Simulation summary

crystal, symmetry, system, theory, remark, result
InSbS4, C2/m, -, DFT-PBEsol, -, bulk modulus B 26 GPa
TiTaMo6, Amm2, -, DFT-HSE06, -, D(E) averaged from about 0.2 eV below to about 0.2 eV above EF 0.494 states/eV per atom; Voigt–Reuss–Hill shear modulus 97.45 GPa; E_Hill 259.4 GPa; Poisson's ratio from the Hill-averaged bulk and shear moduli 0.331; polycrystalline P-wave velocity 6.012 km/s; transverse elastic wave velocity in the polycrystal 3.023 km/s
Mn4PtNi, Cmmm, -, DFT-r2SCAN, doubtful: it relaxed to a cell whose proportions differ from the given one's by over 8%, lowest zone-center optical phonon frequency (negative if imaginary) 126.1 1/cm
YCo2P2, I4/mmm, -1.6% biaxial strain in the (100) plane, OFR2, -, net magnetic moment μ 0.27 μB/atom
NaAlSe2, C2, +2.4% uniaxial strain along [010], DFT-r2SCAN, -, maximum distance from Al to its first-shell neighbors 2.403 Å; average transverse strain -0.318 %
MgIn2Se4, I422, -, r2SCAN+D3(BJ), doubtful, mean electronic dielectric constant ε∞ 8.193; static refractive index n(0) averaged over directions 2.862
AgZnInSe3, Cm, -, AK13, -, effective mass of electrons 0.18 m0
Rb2SiF2Cl4, C2/m, -, DFT-HSE06, -, calculated electronic band gap 5.96 eV